{"formula": "Sn₃Pt₃Zr₂Hf", "sg": "Amm2, orthorhombic", "xc": "PET-OMAD-S (machine-learned potential)", "minimum optical phonon frequency ω_min at the Γ point (imaginary modes negative) [cm^-1]": 35.85}
{"formula": "BiAl₄InSb₄", "sg": "Cm, monoclinic", "xc": "r²SCAN", "minimum optical phonon frequency ω_min at the Γ point (imaginary modes negative) [cm^-1]": 44.20}